Simulation summary

K2Sr2Pt (P-3m1, #164) by r2SCAN → density 2.89 g cm⁻³, decomposition energy ΔE_d (compound minus competing phases) 37 meV/atom, cohesion energy 2.58 eV per atom, electronic DOS g(E_F) 0.51 per eV per atom
NiSi3P4 (I-42m) by r2SCAN+rVV10 → density 3.22 g cm⁻³, decomposition energy ΔE_d (compound minus competing phases) -19 meV/atom, cohesion energy 4.49 eV per atom
Ca4GeO6 (R-3c, #167) by r2SCAN → density 4.02 g cm⁻³, cohesion energy 5.53 eV per atom
In4Sn (P3m1) by r2SCAN+rVV10 → density 7.41 g cm⁻³, cohesion energy 2.77 eV per atom, electronic DOS g(E_F) 0.44 per eV per atom
NbSeS (P63mc, #186) by LDA → density 5.96 g cm⁻³, electronic DOS g(E_F) 0.90 per eV per atom
BaSnH (P21/m, #11) by r2SCAN → density 5.22 g cm⁻³, decomposition energy ΔE_d (compound minus competing phases) 15 meV/atom, cohesion energy 3.20 eV per atom
MnFeAl2 (Fm-3m, #225) by PBE → density 5.51 g cm⁻³, decomposition energy ΔE_d (compound minus competing phases) 42 meV/atom, cohesion energy 4.18 eV per atom, electronic DOS g(E_F) 1.16 per eV per atom
PtSbTe (P213) by r2SCAN+rVV10 → density 10.40 g cm⁻³, decomposition energy ΔE_d (compound minus competing phases) 48 meV/atom, cohesion energy 4.24 eV per atom, electronic DOS g(E_F) 0.43 per eV per atom
KAgBi2S4 (C2/m, #12) by r2SCAN → density 5.62 g cm⁻³, decomposition energy ΔE_d (compound minus competing phases) 25 meV/atom, cohesion energy 3.10 eV per atom
CuZrTe2 (P-3m1, #164) by r2SCAN → density 7.27 g cm⁻³, decomposition energy ΔE_d (compound minus competing phases) 206 meV/atom, cohesion energy 4.12 eV per atom, electronic DOS g(E_F) 0.50 per eV per atom
Ca3Mg3CuTl2 (P-62m) by r2SCAN → density 4.77 g cm⁻³, decomposition energy ΔE_d (compound minus competing phases) 23 meV/atom, cohesion energy 2.45 eV per atom, electronic DOS g(E_F) 0.75 per eV per atom
Ni5InGe (P4/mmm, #123) by r2SCAN → density 8.90 g cm⁻³, cohesion energy 4.31 eV per atom, electronic DOS g(E_F) 0.735 per eV per atom
Ti4In2CN (P-3m1, #164) by PBEsol → density 6.46 g cm⁻³, electronic DOS g(E_F) 0.43 per eV per atom
InAlO3 (R3c) by r2SCAN → density 6.20 g cm⁻³, decomposition energy ΔE_d (compound minus competing phases) 60 meV/atom, cohesion energy 5.42 eV per atom
Li2SiF6 (P-31m) by r2SCAN → density 3.20 g cm⁻³, decomposition energy ΔE_d (compound minus competing phases) 29 meV/atom, cohesion energy 4.81 eV per atom [measured: Li2SiF6 (hexagonal, P321): density 2.8 g/cm³]
Rb2CdBr4 (I4/mmm, #139) by r2SCAN+rVV10 → density 3.99 g cm⁻³, decomposition energy ΔE_d (compound minus competing phases) 31 meV/atom, cohesion energy 2.86 eV per atom
PbBeF4 (I-42m, #121) by r2SCAN+rVV10 → density 5.91 g cm⁻³, decomposition energy ΔE_d (compound minus competing phases) 27 meV/atom, cohesion energy 4.82 eV per atom
Cs2ZnBr4 (Pnma, #62) by r2SCAN+rVV10 → density 4.19 g cm⁻³, decomposition energy ΔE_d (compound minus competing phases) -18 meV/atom, cohesion energy 2.98 eV per atom
Ra4AuHg2Tl (R-3m, #166) by r2SCAN → density 9.15 g cm⁻³, decomposition energy ΔE_d (compound minus competing phases) 17 meV/atom, cohesion energy 2.06 eV per atom, electronic DOS g(E_F) 0.67 per eV per atom
Ca2Mg2In (I4/mmm) by r2SCAN → density 2.87 g cm⁻³, decomposition energy ΔE_d (compound minus competing phases) 50 meV/atom, cohesion energy 2.27 eV per atom, electronic DOS g(E_F) 0.37 per eV per atom
Cs2TlScI6 (Fm-3m, #225) by r2SCAN → density 4.40 g cm⁻³, decomposition energy ΔE_d (compound minus competing phases) 28 meV/atom, cohesion energy 2.95 eV per atom
LiBiSe2 (R-3m, #166) by PBEsol → density 6.63 g cm⁻³
monoclinic As2Se3 (P21/c) by r2SCAN+rVV10 → density 4.91 g cm⁻³, decomposition energy ΔE_d (compound minus competing phases) -34 meV/atom, cohesion energy 2.98 eV per atom [measured: density 4.85 g/cm³ (monoclinic, single crystal, 293 K); As2Se3 (phase not stated): cohesive energy 2.93 eV per atom (heats of formation)]
Tl2NiMnO6 (R3, #146) by r2SCAN+U → density 8.72 g cm⁻³, decomposition energy ΔE_d (compound minus competing phases) 74 meV/atom